Pnnm PtGe2(110) on Im-3m Nb(110)
functional: r2SCAN+rVV10
work of separation: 3.51 J/m²
shortest distance across: 2.54 Å
contact potential: -0.286 eV

Sr-doped Ag at 550 K
functional: DFT (r2SCAN)
free energy of segregation to grain boundaries: -0.873 eV
segregation energy at the deepest site: -1.09 eV
volume added per dissolved atom: 18.2 Å³